Calculated properties

an As dangling bond (backed by three Ga) near the interface of HfO2 on GaAs(110) (1.2 Å into the GaAs from interface 2, the lower (110) face of GaAs against HfO2, total charge +1, reaction: As-H + H in a bond of the channel → bare As + H2) was studied in HSE (remark: one path at one site in one model; the bonds that change differ from those named; the H2 is bound to the site; a doubtful saddle; no saddle lies above both ends; a lower spin state wasn't relaxed; not checked against measurements), where its ΔE of the transition state vs. lone neutral DB, free H2 and one hole at E_VBM(GaAs) equals 0.77 eV.